First-principles data

1. gaseous Se(SH), name: (sulfanyl)selenium: ωB97M-V//ωB97X-D3(BJ) (remark: not checked against measurements) VIE 9.11 eV, vertical electron affinity (VEA) 1.78 eV, adiabatic EA 1.93 eV, vertical detachment energy of the anion 2.01 eV
2. MoP (P-6m2): r²SCAN with spin–orbit coupling + Boltzmann transport (remark: the same calculation in r2SCAN missed its lab check) electrical resistivity due to phonon scattering at 295 K, current along a 12.3 micro-ohm cm, electron-phonon resistivity at 295 K along [001] 9.05 micro-ohm cm, directionally averaged electron-phonon resistivity at 295 K 11.0 micro-ohm cm
3. aqueous cleavage of the Si-O bond of Si(OSiH3)2(OH)-OSiH3 (a cluster model of SiO2) by water (helped by acetic acid), 3 extra explicit H2O, [etchant] = 1 M, associative pathway: ωB97M-V/C-PCM//B3LYP-D4 (remark: this method missed its lab check) ΔGRC relative to isolated reactants (T = 25 °C) 21.9 kJ mol⁻¹, Gibbs free energy of the first transition state (Si-O bond formation) relative to the separated reactants at 25 °C 62.9 kJ mol⁻¹, free energy of the adduct intermediate relative to the isolated reactants at 25 °C 57.0 kJ mol⁻¹, ΔG_TS2 (Si-O breaking + 2 H transfers, T = 25 °C, relative to the free reactants) 90.3 kJ mol⁻¹, G_rel of the product complex (25 °C, reference: infinitely separated reactants) 36.7 kJ mol⁻¹
4. gas-phase ion-pair formation e⁻ + TaMe4 → TaMe3⁺ + CH3⁻ + e⁻: PBE0-D3(BJ)//ωB97X-D3(BJ) (remark: not checked against measurements; a structure keeps a stray imaginary mode) thermochemical onset at 0 K 9.20 eV